According to HSE06, HgPb3S4 in P-43m (remark: doubtful: the cell and its end members may not have kept one structure) has a mixing enthalpy with respect to F-43m HgS and F-43m PbS of 30.61 meV per atom.